AlN, bismuth incorporated on the aluminum sublattice, zero net charge; PBEsol; minimum principal value of the onsite force-constant tensor Φii of the bismuth atom 17.9 eV/Å²; middle eigenvalue of the on-site force-constant matrix of Bi 19.4 eV/Å²; maximum principal value of the onsite force-constant tensor Φii of the bismuth atom 19.4 eV/Å²
4H-SiC, bismuth incorporated on the silicon sublattice, 4H polytype, +1 charge state at the silicon h site; PBEsol (remark: from a small supercell, whose images affect the defect strongly); minimum principal value of the onsite force-constant tensor Φii of the bismuth atom 25.9 eV/Å²; middle eigenvalue of the on-site force-constant matrix of Bi 26.6 eV/Å²; maximum principal value of the onsite force-constant tensor Φii of the bismuth atom 26.6 eV/Å²